DFT results

- amorphous SiO2 with 4.1 OH per nm², trichloro(cyclopentadienyl)hafnium adsorbed on a full inhibitor layer of bis(dimethylamino)dimethylsilane (bound by SiMe2(NMe2)2 + H* → SiC4H12N* + C2H7N; 2.1 per nm²), 1.45 nm² cell, gas at 10 Pa: transition-state theory on ωB97M-V//r2SCAN+rVV10 (remark: not checked against measurements; one patch of a glass that a learned potential made; the slab has a lower form; with estimated vibrations) log10(θ) at adsorption-desorption equilibrium for the intact molecule, 250 °C, reactions ignored -6.4